Simulation summary

formula, space group, theory, E_f [eV atom⁻¹]
Cu2GaAlO4, I-4, HSE06, -1.7